Computed values

- C14 ZrAl2 (P63/mmc, No. 194), He interstitial: DFT (r2SCAN) E_bind (single He interstitial) -3.23 eV, volume occupied by a single inserted He atom 9.5 Å3, net cell magnetic moment change ΔM for one added He atom 0.00 μB
- beta-ZrSi (Cmcm), interstitial He: DFT (r2SCAN) (remark: in a cell of 16 atoms) E_bind (single He interstitial) -3.60 eV, volume occupied by a single inserted He atom 6.8 Å3
- In3Te2 (R-3m), interstitial He: DFT (r2SCAN) E_bind (single He interstitial) -0.82 eV, volume occupied by a single inserted He atom 13.1 Å3, net cell magnetic moment change ΔM for one added He atom 0.00 μB
- ZrNbP (Pnma, No. 62), He interstitial: DFT (r2SCAN) E_bind (single He interstitial) -3.44 eV, volume occupied by a single inserted He atom 6.3 Å3, net cell magnetic moment change ΔM for one added He atom 0.00 μB
- MgRuO4 (P2/c, No. 13), He interstitial: DFT (r2SCAN) (remark: in a cell of 48 atoms) E_bind (single He interstitial) -1.35 eV, volume occupied by a single inserted He atom 5.1 Å3
- Zr4CuN2 (Cmcm, No. 63), He interstitial: DFT (r2SCAN) E_bind (single He interstitial) -2.63 eV, volume occupied by a single inserted He atom 2.5 Å3, net cell magnetic moment change ΔM for one added He atom 0.00 μB
- Ni3Si2 (Cmcm, No. 63), He interstitial: DFT (r2SCAN) E_bind (single He interstitial) -2.44 eV, volume occupied by a single inserted He atom 4.5 Å3, net cell magnetic moment change ΔM for one added He atom 0.00 μB
- LuBiO2 (R-3m), interstitial He: DFT (r2SCAN) E_bind (single He interstitial) -1.20 eV, volume occupied by a single inserted He atom 5.5 Å3, net cell magnetic moment change ΔM for one added He atom 0.00 μB
- Sc6CN2 (C2/m, No. 12), He interstitial: DFT (r2SCAN) E_bind (single He interstitial) -1.78 eV, volume occupied by a single inserted He atom 4.9 Å3, net cell magnetic moment change ΔM for one added He atom 0.00 μB
- Hf4N5 (I4/m), interstitial He: DFT (r2SCAN) E_bind (single He interstitial) -0.82 eV, volume occupied by a single inserted He atom 1.3 Å3, net cell magnetic moment change ΔM for one added He atom 0.00 μB
- CaRh4Ge6 (I-42m), interstitial He: DFT (r2SCAN) E_bind (single He interstitial) -1.45 eV, volume occupied by a single inserted He atom 4.0 Å3, net cell magnetic moment change ΔM for one added He atom 0.00 μB
- Ta3S2 (Aem2, No. 39), He interstitial: DFT (r2SCAN) E_bind (single He interstitial) -0.40 eV, volume occupied by a single inserted He atom 3.5 Å3, net cell magnetic moment change ΔM for one added He atom 0.00 μB
- ZrFe2Si2 (I4/mmm, No. 139), He interstitial: DFT (r2SCAN) E_bind (single He interstitial) -3.70 eV, volume occupied by a single inserted He atom 9.1 Å3, net cell magnetic moment change ΔM for one added He atom 0.76 μB
- dmitryivanovite (CaAl2O4), He interstitial: DFT (r2SCAN) E_bind (single He interstitial) -0.52 eV, volume occupied by a single inserted He atom 6.0 Å3, net cell magnetic moment change ΔM for one added He atom 0.00 μB
- ordered Hf0.5Ti0.5Pd3 (P63/mmc, No. 194), He interstitial: DFT (r2SCAN) E_bind (single He interstitial) -3.29 eV, volume occupied by a single inserted He atom 9.6 Å3, net cell magnetic moment change ΔM for one added He atom 0.00 μB
- Ta6Al7 (R-3m), interstitial He: DFT (r2SCAN) E_bind (single He interstitial) -3.87 eV, volume occupied by a single inserted He atom 9.6 Å3, net cell magnetic moment change ΔM for one added He atom 0.00 μB